Computed values

GeSi₃ (R3m) (biaxially strained by +1% in the (0001) plane ({111} in cubic notation)) was studied in HSE03 (remark: doubtful: the step to a band edge, which was taken from another method's bands, may not hold here), where its calculated widest gap near the Fermi level equals 1.053 eV and its calculated gap between filled and empty levels equals 1.053 eV. Cl substituting for O (site 1 of 6) in MgZnO2 (P3m1) (16.7% Cl) was studied in PBEsol+D3, where its calculated widest gap near the Fermi level equals 0.558 eV and its calculated gap between filled and empty levels equals 0.000 eV. Experimentally, Mg0.5Zn0.5O (alloy) has a band gap of 4.5 eV (film, metastable solid solution). Within HSE06@PBE, HfZr3O8 (I-42m) is found to have a calculated widest gap near the Fermi level of 6.158 eV and a calculated gap between filled and empty levels of 6.158 eV. N_O in rhombohedral barium titanium oxide (with 4.76% nitrogen) was studied in PBE+U, where its calculated widest gap near the Fermi level equals 1.419 eV and its calculated gap between filled and empty levels equals 0.515 eV. Experiment gives undoped BaTiO3 (tetragonal perovskite) a band gap of 3.2 eV (approximate value). Within rev-vdW-DF2, neutral V_Te (site 5 of 5) in W₂Mo₂Se₃Te₅ (P3m1) (36 atoms per supercell) is found to have a calculated widest gap near the Fermi level of 0.533 eV and a calculated gap between filled and empty levels of 0.533 eV. In_Zn in magnesium zinc oxide (Mg₄ZnO₅) (R-3m) (1/4 substitution) was studied in HSE03, where its calculated widest gap near the Fermi level equals 3.760 eV and its calculated gap between filled and empty levels equals 0.000 eV. Within AM05, Pb_In in indium scandium oxide (InScO₃) (R3c) (1/8 substitution) is found to have a calculated widest gap near the Fermi level of 1.393 eV and a calculated gap between filled and empty levels of 0.088 eV. F_O (site 2 of 2) in GeSiO₄ (C222₁) (1/16 substitution) was studied in HSE06@PBE (remark: doubtful), where its calculated widest gap near the Fermi level equals 2.225 eV. Sc_In (site 3 of 3) in indium gallium aluminum nitride (In₃GaAl₂N₆) (P3m1) (1/9 substitution) was studied in HSE06, where its calculated widest gap near the Fermi level equals 1.463 eV and its calculated gap between filled and empty levels equals 1.463 eV. Within HSE06@PBE, GeO₂ (germanium oxide) (I4₁/amd) is found to have a calculated widest gap near the Fermi level of 3.705 eV and a calculated gap between filled and empty levels of 3.705 eV. Measurements on GeO2 (rutile, P42/mnm) find a band gap of 4.6 eV. Within PBEsol0, Ga₃As₂Sb (Cm) is found to have a calculated widest gap near the Fermi level of 1.276 eV and a calculated gap between filled and empty levels of 1.276 eV. Within rev-vdW-DF2, P_S (site 2 of 3) in WMo₂S₃Se₃ (Cm) (with 11.1% phosphorus) is found to have a calculated widest gap near the Fermi level of 0.600 eV and a calculated gap between filled and empty levels of 0.000 eV. barium strontium oxide (Ba₅SrO₆) (C2/m) was studied in PBEsol, where its calculated widest gap near the Fermi level equals 2.026 eV and its calculated gap between filled and empty levels equals 2.026 eV. Neutral V_Te (site 1 of 5) in aluminum telluride (Al₇Te₁₀) (R32) (34 atoms per supercell) was studied in PBE0@PBE, where its calculated widest gap near the Fermi level equals 2.230 eV and its calculated gap between filled and empty levels equals 2.230 eV. A neutral S vacancy (site 4 of 8) in Al4GeSiS10 (Pmn21) (32-atom cell) was studied in PBE+D3, where its calculated widest gap near the Fermi level equals 1.862 eV and its calculated gap between filled and empty levels equals 1.862 eV. Within PBE+D3, α-quartz silicon dioxide is found to have a calculated widest gap near the Fermi level of 5.703 eV and a calculated gap between filled and empty levels of 5.703 eV. Experimentally, it has a band gap of 9.0 eV (quartz, approximate). ZnS (zinc(II) sulfide) (P3m1) was studied in HSE03, where its calculated widest gap near the Fermi level equals 3.186 eV and its calculated gap between filled and empty levels equals 3.186 eV. Measurements on ZnS (zincblende, F-43m) find a band gap of 3.54 eV (300 K, direct). Within PBE, Si (elemental silicon) is found to have a calculated widest gap near the Fermi level of 0.611 eV and a calculated gap between filled and empty levels of 0.611 eV. Experimentally, Si (Fd-3m) has a band gap of 1.12 eV (diamond, 300 K). Within HSE06, neutral V_Zn (site 5 of 5) in magnesium zinc sulfide (Mg₃Zn₅S₈) (Pm) (32 atoms per supercell) is found to have a calculated widest gap near the Fermi level of 2.588 eV, a calculated gap between filled and empty levels of 0.332 eV, a net spin moment of the cell of 2 μB and a largest spin moment on one atom of 0.359 μB. indium aluminum nitride (InAlN₂) (R3m) was studied in r2SCAN, where its calculated widest gap near the Fermi level equals 1.159 eV and its calculated gap between filled and empty levels equals 1.159 eV. Experiment gives Al0.5In0.5N (alloy, wurtzite, P63mc) an optical gap of 2.56 eV (film, sputtered on sapphire, degenerate n-type 10^20-10^21 cm-3, Burstein-Moss shifted). Within r2SCAN, indium gallium aluminum arsenide (InGaAlAs₃) (P3m1) is found to have a calculated widest gap near the Fermi level of 0.612 eV and a calculated gap between filled and empty levels of 0.612 eV. Within rVV10, S_Te (site 2 of 4) in WMo₃Se₄Te₄ (P3m1) (1/12 substitution) is found to have a calculated widest gap near the Fermi level of 0.413 eV and a calculated gap between filled and empty levels of 0.413 eV. Within HSEsol, K2TaNbO6 (Pm) is found to have a calculated widest gap near the Fermi level of 3.134 eV and a calculated gap between filled and empty levels of 3.134 eV. Experimentally, KTa0.5Nb0.5O3 (alloy) has a band gap of 3.6 eV. Within HSE06@PBE, neutral V_S (site 1 of 5) in cadmium zinc sulfide (Cd₂Zn₃S₅) (Cm) (30 atoms per supercell) is found to have a calculated widest gap near the Fermi level of 2.525 eV and a calculated gap between filled and empty levels of 2.525 eV. Neutral Sc_Al (site 3 of 4) in indium scandium aluminum nitride (InScAl₄N₆) (P3m1) (36 atoms per supercell) was studied in HSE06, where its calculated widest gap near the Fermi level equals 2.938 eV and its calculated gap between filled and empty levels equals 2.938 eV. Zn substituting for Ga in AlGaN2 (P3m1) (1 in 9) was studied in HSE06, where its calculated widest gap near the Fermi level equals 3.591 eV, its calculated gap between filled and empty levels equals 0.000 eV, its net spin moment of the cell equals 0.996 μB and its largest spin moment on one atom equals 0.162 μB. Sc2ZnO4 (R3m) was studied in LDA, where its calculated widest gap near the Fermi level equals 2.588 eV and its calculated gap between filled and empty levels equals 2.588 eV. As_S (site 1 of 2) in Mg₂SSe (P3m1) (1/8 substitution) was studied in HSEsol, where its calculated widest gap near the Fermi level equals 1.867 eV, its calculated gap between filled and empty levels equals 0.922 eV, its net spin moment of the cell equals 1 μB and its largest spin moment on one atom equals 0.325 μB. hafnium tin sulfide (HfSnS₄) (P-3m1) was studied in PBE0, where its calculated widest gap near the Fermi level equals 2.456 eV and its calculated gap between filled and empty levels equals 2.456 eV. Within PBE, Mg_In in indium gallium aluminum nitride (InGaAl₂N₄) (P-42m) (1/4 substitution) is found to have a calculated widest gap near the Fermi level of 1.998 eV and a calculated gap between filled and empty levels of 0.000 eV. Neutral Cr_Cu in CuCrO₂ (copper(I) chromite) (C2/m) (32 atoms per supercell) was studied in PBEsol, where its calculated widest gap near the Fermi level equals 0.606 eV and its calculated gap between filled and empty levels equals 0.606 eV. In the lab, undoped CuCrO2 (R-3m) shows a band gap of 3.2 eV. Within HSE06@PBE, alpha-cadmium diphosphide (remark: doubtful: the k-points may have missed a band edge, or a crossing of bands) is found to have a calculated widest gap near the Fermi level of 2.207 eV and a calculated gap between filled and empty levels of 2.207 eV. Experimentally, CdP2 (phase not stated) has a band gap of 2.02 eV.